Simulation summary

Calculations on orthorhombic BaSrPt2Sn6 (space group Amm2) with HSE yield a formation energy of -0.7 eV/atom. Calculations on orthorhombic BaSr2Y3Ag3In3 (space group Imm2) with PET-OMAD-S (machine-learned potential) yield a volume of 28 Å³/atom. With rVV10, we obtain for a 2D sheet of monoclinic ScGeTe3 (space group P2_1/m) (2-layer) a work function of 5.6 eV. Calculations on the (111) facet of cubic Ni6BSn2 (space group Fm-3m) (film 13.0 angstroms in thickness) with r²SCAN yield a mean distance to the nearest neighbour of 2.089 Å, a distance between the film's outermost nuclei of 11.40 Å and a shortest distance between two atoms of 1.902 Å. Calculations on a neutral Bi vacancy in hexagonal Sc4InBiN2 (space group P-6m2) (32-atom host supercell) with DFT-LDA yield a density of states within about 0.4 eV of the Fermi level of 0.535 states/eV per atom. Calculations on In at the Pd position (8-fold site) in orthorhombic Sr2CaPd3Sb4 (space group C222) (1 in every 9 substituted) with r2SCAN-L (remark: doubtful: it includes the strain energy of another functional's geometry) yield a substitution energy of 0.2 eV. Calculations on a neutral O vacancy in rhombohedral Ti8C5O3 (space group R-3m) (vs. pure elements, 32 atoms/cell) with SevenNet-l3i5 (machine-learned potential) yield a formation energy of 5.0 eV. Calculations on tetragonal TiMn2Al (space group P4/mmm) with SOGGA yield a density of states within about 0.4 eV of the Fermi level of 0.701 states/eV per atom, a spin polarisation near the Fermi level of -54.78 % and a largest spin moment on one atom of 1.710 μB. Calculations on a neutral Y vacancy (site 1 of 2) in rhombohedral SrY4Se5 (space group R-3m) (30-atom host supercell) with r2SCAN+SOC yield a density of states within about 0.4 eV of the Fermi level of 0.341 states/eV per atom. With r²SCAN, we obtain for Se at the S position (site 1 of 3) in tetragonal In2S3 (space group I4_1/amd) (1 in every 24 substituted) a lattice constant a of 7.697 Å, a lattice constant c of 32.71 Å, a mean distance from the doped site to its 4 nearest neighbours of 2.707 Å and a change in volume per atom of 0.708 %. Calculations on FeSi-type PdGa with HSE yield a calculated band gap of 0.0 eV. Calculations on a neutral Fe-on-Co antisite (next to 6 Co, 7 Fe and 1 Pt) in Fe5Co7Pt2 (space group C2/m) (28-atom cell, from the pure elements) with MS1 (remark: doubtful: it includes the strain energy of another functional's geometry) yield a formation energy of 0.3 eV. With vdW-DF3-opt2, we obtain for a sheet of Re2SSe2Te (space group P-1) (1 layer) an ionization potential of 5.3 eV. With HSE, we obtain for the (010) facet of monoclinic SrYAuSe3 (space group P2_1/m) (film 4.1 angstroms in thickness) an electron affinity of 3.3 eV. With HSE, we obtain for monoclinic Sr2WAgO6 (space group C2/m) a density of states within about 0.4 eV of the Fermi level of 0.201 states/eV per atom. Calculations on Pd3Se2 (space group R32) with r²SCAN yield a lattice constant a of 6.456 Å and a lattice constant c of 7.853 Å.